Formula & System & Functional & Remark & Transition-state energy relative to the separately adsorbed reactants [eV] \\
\hline
reaction Ru(dmbd)(CO)3* + O* → Ru(CH3C(CH)C(CH2)CH3)(CO)3* + OH* on Ru(10-15) & dmbd: 2,3-dimethylbutadiene & optB88-vdW//rev-vdW-DF2 & the same calculation in rev-vdW-DF2 missed its lab check; only an estimate, as no saddle converged & 1.53 \\
surface reaction BH₃(ads) + Br(ads) → BH₂(ads) + HBr(ads) on Mo(111) & - & RPBE//rev-vdW-DF2 & only an estimate, as no saddle converged & 2.39 \\
surface reaction CH₂NC(CH₃)NC(ads) + O(ads) → CHNC(CH₃)NC(ads) + OH(ads) on Rh(111) & - & rev-vdW-DF2 & this method missed its lab check & 1.03 \\
reaction Ir(EtCp)(chd)* + O* → Ir(cyclo[C(CHCH3)CHCHCHCH])(chd)* + OH* on Ir(111) & chd: 1,3-cyclohexadiene & rev-vdW-DF2 & this method missed its lab check & 1.34 \\